LiAuC2 (P-6m2), (11-20) surface, 13.1 Å film by r²SCAN+rVV10+SOC (remark: doubtful: it includes the strain energy of another functional's geometry) -> E_surf 0.44 J m⁻²